Cu2TiO3(SeO3) (P-1)
functional: r2SCAN+rVV10
D_calc: 4.91 g/cm^3
decomposition energy (negative if stable): 98 meV atom⁻¹
E_coh per atom: 4.79 eV/atom

Fe6Pd (C2/m)
functional: r²SCAN
D_calc: 8.47 g/cm^3
decomposition energy (negative if stable): 1 meV atom⁻¹
E_coh per atom: 4.62 eV/atom
electronic density of states at the Fermi level N(E_F): 0.42 per eV per atom

ordered Sn0.5Ge0.5O2 (Pbcn)
functional: r2SCAN+rVV10
D_calc: 6.74 g/cm^3
decomposition energy (negative if stable): 41 meV atom⁻¹
E_coh per atom: 5.04 eV/atom

Co2Hf2NbN5 (P1)
functional: r²SCAN
D_calc: 9.70 g/cm^3
decomposition energy (negative if stable): 77 meV atom⁻¹
E_coh per atom: 6.34 eV/atom

titanium triselenide (TiSe3) (P2_1/m), no spin
functional: r2SCAN+rVV10
D_calc: 5.44 g/cm^3
E_coh per atom: 4.22 eV/atom

aluminum monoxycarbide (Al2CO) (I-42d)
functional: r²SCAN
D_calc: 3.05 g/cm^3
decomposition energy (negative if stable): 102 meV atom⁻¹
E_coh per atom: 5.82 eV/atom
experimental value: Al2CO (wurtzite, P63mc): density 3.09 g/cm³ (X-ray density)

Mg2SiSe4 (I-4)
functional: r2SCAN+rVV10
D_calc: 3.70 g/cm^3
decomposition energy (negative if stable): 72 meV atom⁻¹
E_coh per atom: 3.76 eV/atom

CsMn4NCl6 (Pm)
functional: r2SCAN+U+rVV10
D_calc: 3.27 g/cm^3
decomposition energy (negative if stable): 34 meV atom⁻¹